DFT results

CsBe4P3 (P4/mmm), wavelength: 589 by HSE06 with independent particles, at long wavelengths → long-wave refractive index by independent particles on HSE06's bands 2.71, long-wave birefringence by independent particles on HSE06's bands 0.108